{"compound": "gallium arsenide", "space_group": "F-43m", "system": "As-site S at the As-core Frank partial dislocation of vacancy character, partial with b = 1/3⟨111⟩ bounding a (111) stacking fault, ξ ∥ ⟨110⟩, lowest-energy core of those found, 1 defect per 16.0 Å of line length", "method": "DFT (r2SCAN)", "remark": "not checked against measurements; includes the potential of a charged line, which depends on the cell", "ε(+1/-1) − E_VBM,bulk at the core [eV]": 0.66}
{"compound": "aluminum phosphide", "space_group": "F-43m", "system": "Si_P at the Al core of the 30° Shockley partial dislocation, Burgers vector 1/6⟨112⟩, line along ⟨110⟩, glide plane (111), core structure: glide set, with its core atoms paired along the line, one defect per 15.5 Å of line", "method": "DFT (r2SCAN)", "remark": "not checked against measurements", "charge transition level ε(+1/0) in the bulk, relative to the VBM [eV]": 0.05, "charge transition level ε(0/-1) in the bulk, relative to the VBM [eV]": 0.49}
{"compound": "zinc selenide", "space_group": "F-43m", "system": "Cu_Zn at the Se core of the 30° Shockley partial dislocation, 1/6⟨112⟩ Burgers vector, ⟨110⟩ line direction, (111) glide plane, lowest-energy core among those tried, defects 16.0 Å apart along the line", "method": "DFT (r2SCAN)", "remark": "not checked against measurements; includes the potential of a charged line, which depends on the cell", "ε(+1/0) − E_VBM,bulk at the core [eV]": 0.90, "ε(0/-1) − E_VBM,bulk at the core [eV]": 1.06}
{"compound": "indium phosphide", "space_group": "F-43m", "system": "V_In at the P core of the full 60° dislocation, Burgers vector 1/2⟨110⟩, line along ⟨110⟩, glide plane (111), core structure: glide set, with a 5/7 ring and a single period, one defect per 16.7 Å of line", "method": "DFT (r2SCAN)", "remark": "not checked against measurements; a neighbour fills the vacancy at the core or in the bulk", "charge transition level ε(+3/+1) in the bulk, relative to the VBM [eV]": 0.07, "charge transition level ε(+1/-3) in the bulk, relative to the VBM [eV]": 0.80}